Within DFT (r2SCAN), PbPd5P [P4/mmm] is found to have a bulk modulus of 154 GPa.

caesium tungstate (Cs2WO4) [Pnma] was studied in r2SCAN+rVV10, where its bulk modulus equals 26 GPa.

Within DFT (r2SCAN), Sr2Rh3Cu [R-3m] is found to have a bulk modulus of 100 GPa.

Within DFT (r2SCAN), VLiCs2O4 [Cmc21] is found to have a bulk modulus of 33 GPa.

Within DFT (r2SCAN), scandium tellurate (Sc2TeO6) [P42/mnm] is found to have a bulk modulus of 189 GPa.

Within DFT (r2SCAN), Ni8Co3 [C2/m] is found to have a bulk modulus of 221 GPa.

Y3Co2Ge4 [C2/m] was studied in DFT (r2SCAN), where its bulk modulus equals 97 GPa.

Within r2SCAN+rVV10, Sr2SiS4 [P21] is found to have a bulk modulus of 39 GPa.

WCaSr2O6 [P21/c] was studied in DFT (r2SCAN), where its bulk modulus equals 127 GPa.

B1 zirconium(IV) carbide was studied in DFT (r2SCAN), where its bulk modulus equals 231 GPa. In the lab, it shows a bulk modulus of 220 GPa (single crystal, 298 K).

Within DFT (r2SCAN), ReNb [Cmmm] is found to have a bulk modulus of 278 GPa.

URh2O6 [P42/mnm] was studied in DFT (r2SCAN), where its bulk modulus equals 224 GPa.

Within DFT (PBEsol), cobalt distannide (CoSn2) [I4/mcm] is found to have a bulk modulus of 119 GPa.

MoGaO3 [P21/m] was studied in r2SCAN+U+rVV10, where its bulk modulus equals 115 GPa.

SrPtP2O8 [C2/m] was studied in r2SCAN+rVV10, where its bulk modulus equals 83 GPa.

Sn3RuCo2 [Pmma] was studied in DFT (r2SCAN), where its bulk modulus equals 129 GPa.

Within DFT (r2SCAN), Ba24Sr11InO36 [Pm] is found to have a bulk modulus of 76 GPa.

HfPt8 [I4/mmm] was studied in DFT (r2SCAN), where its bulk modulus equals 259 GPa.

Within DFT (r2SCAN), ZnLa2Sb4 [P-4m2] is found to have a bulk modulus of 60 GPa.

Within DFT (r2SCAN), Hf3Ta2Ge3 [P63/mcm] is found to have a bulk modulus of 163 GPa.

Cu3Cl4 [I-42m] was studied in DFT (r2SCAN), where its bulk modulus equals 26 GPa.

Au2CuSr3 [Cmcm] was studied in r2SCAN+rVV10, where its bulk modulus equals 40 GPa.

Ti3P-type Ta3Ge was studied in DFT (LDA), where its bulk modulus equals 224 GPa.

Within r2SCAN+rVV10, CoCe2Sb4 [P-4m2] is found to have a bulk modulus of 62 GPa.

Within DFT (r2SCAN), WEr2O6 [P2/c] is found to have a bulk modulus of 178 GPa.

Within DFT (r2SCAN), Pd12PtCu6 [R-3] is found to have a bulk modulus of 182 GPa.

ZrNbAs [Pnma] was studied in DFT (r2SCAN), where its bulk modulus equals 166 GPa.

antiperovskite AuCa3N was studied in r2SCAN+rVV10, where its bulk modulus equals 62 GPa.

Within DFT (PBEsol), TiCuAl [Imma] is found to have a bulk modulus of 135 GPa.

Ta18PtGe11 [C2] was studied in DFT (r2SCAN), where its bulk modulus equals 211 GPa.

Within DFT (r2SCAN), AlPt4Fe3 [Pmmm] is found to have a bulk modulus of 211 GPa.

Within DFT (r2SCAN), V3CAs [Cmcm] is found to have a bulk modulus of 201 GPa.